First-principles data

Formula, System, Functional, Remark, "Built-in voltage (top electron barrier minus bottom, at zero displacement field) [V]"
a shorted capacitor of polar (Pca21) ZrO2 (001) between Ti-ended TiN(111) electrodes, "8 cation planes thick, rock-salt TiN strained to fit the film, abrupt single-domain model, polarization counted from cubic fluorite, with 1/2 O added and 1/2 H added for each outermost cation at its top interface", TASK on r2SCAN+rVV10 geometries, "not checked against measurements; a band edge is near the Fermi level in r2SCAN+rVV10, so carriers may spill into the film; electrons in the film probably pin an interface's barrier; such voltages were far off in lab checks, mostly with the wrong sign", 0.32
"MFM capacitor at V = 0 (film: Pca21 HfO₂ (111), both electrodes: Ru (0001))", "6 cation planes thick, hcp Ru strained to fit the film, abrupt single-domain model, polarization counted from cubic fluorite, with 1/2 O removed for each outermost cation at its top interface", PBEsol on r2SCAN+rVV10 geometries, "not checked against measurements; such voltages were far off in lab checks, mostly with the wrong sign", -0.24